Computed values

Sc2Zr3C4 (C2/m, monoclinic) by r2SCAN -> a-axis lattice constant 11.09 angstrom, b 3.330 angstrom, cell parameter along the c axis 8.248 angstrom
Co7Al (Fm-3m) by PBEsol -> DOS near E_F (about ±0.4 eV) 1.369 states/eV per atom, spin polarisation in the vicinity of the Fermi level -47.97 %, maximum local spin moment 1.427 μB
V3Cr (C2/m, monoclinic) by PBEsol -> K_0 216 GPa
BeZn2Te3, (100) film, about 8 Å thick ({110} on the underlying cubic axes), with Se for the outermost Te by r2SCAN -> EA 3.47 eV
NbW3S8 (Pm, monoclinic), sheet, 1 layer by v2-sregTM -> E_vac − E_F 5.85 eV
Sr2PtNiO6 (R-3, rhombohedral), Pd_Ni defect, 1 in 4 by HSE06 -> ΔE_sub 0.70 eV
Sc3SiC (Pm-3m, cubic) by PBEsol -> Poisson's ratio (Voigt–Reuss–Hill average) 0.183
HfZrPt2GaBi (I-4) by HSE06 -> directional harmonic mean hole mass ⟨1/m_h*⟩⁻¹ 0.380 mₑ, mixing energy relative to Zr2Pt2GaBi and Hf2Pt2GaBi in the I-42d structure -0.406 meV per atom
Ca4Bi4O8I3Br (Cm, monoclinic) by PBEsol -> theoretical density 6.366 g/cc, mean nearest-neighbour (NN) spacing 2.492 angstrom, a-axis lattice constant 11.37 angstrom, b 11.25 angstrom, cell parameter along the c axis 7.056 angstrom, β (conventional cell) 113.7 degrees
Au3Cu2Zn3(10-10) surface (P-62m, hexagonal), 12.1 Å film by HSE06 -> computed bandgap 0.00 eV
Co2Al3Ga (Pn-3m) by BEEF-vdW -> volume per atom 15.2 Å³/atom
FeCo5Al6(010) surface (Cmmm, orthorhombic), 18.0 Å film by LDA (remark: doubtful: it includes the strain energy of another functional's geometry) -> surface energy 2.70 J/m²
CaY3Ni8 (Cm), Zn substituting for Ni (site 3 of 4), 1 in 24 by r2SCAN+rVV10 -> DOS near E_F (about ±0.4 eV) 0.696 states/eV per atom
Au12CuIn3 (P4/mmm, tetragonal), Ga_In defect (site 1 of 2), 1 in 6 by PBEsol -> ΔE_sub 0.23 eV
Ba8SrCa3N4Bi4 (I4/mmm, tetragonal) by r2SCAN -> E_f -1.01 eV atom⁻¹
V3Rh5 (Amm2) by SevenNet-l3i5 (machine-learned potential) -> modulus of rigidity (Hill average) 39.33 GPa, modulus of elasticity (Hill average) 111.5 GPa, Poisson's ratio (Voigt–Reuss–Hill average) 0.417, longitudinal sound velocity v_l (polycrystalline) 5.262 km s⁻¹, polycrystalline transverse sound velocity 1.985 km s⁻¹, Debye characteristic temperature from elastic data 279.0 K